Simulation summary

1. Si dangling bond (three C back-bonds) near the nitrided SiO2/4H-SiC(0001) and (000-1) interfaces, 0.7 Å into the 4H-SiC from interface 1, the Si face, (0001), of 4H-SiC against nitrided SiO2, total charge 0, reaction: Si• + H2 → Si-H + H: HSE06 (remark: one path at one site in one model; the end is hardly a minimum; this method missed its lab check) energy of the final state with respect to the neutral dangling bond plus free H2 0.84 eV
2. a Si dangling bond (backed by three C) near the interface of Al2O3 on 4H-SiC(0001), 0.9 Å into the 4H-SiC from interface 1, the Si face, (0001), of 4H-SiC against Al2O3, total charge 0, reaction: Si• + H2 → Si-H + H: r2SCAN+rVV10 (remark: one path at one site in one model; the end was held apart, and is no minimum; the H2 is bound to the site; the same calculation in HSE06 missed its lab check) energy of the final state with respect to the neutral dangling bond plus free H2 0.98 eV
3. an N dangling bond (backed by two Si) near the interface of Si3N4 on the polar faces of Al0.25Ga0.75N, 1.8 Å into the amorphous Si3N4 from interface 2, the N face, (000-1), of Al0.25Ga0.75N against Si3N4, total charge 0, reaction: among the atoms of N• + H2, a step that breaks N-H and N-H and forms N-Si, N-H and Si-H: HSE06 (remark: one path at one site in one model; the dangling bond's spin starts on another atom; the products have a lower arrangement; not checked against measurements) energy of the final state with respect to the neutral dangling bond plus free H2 -0.23 eV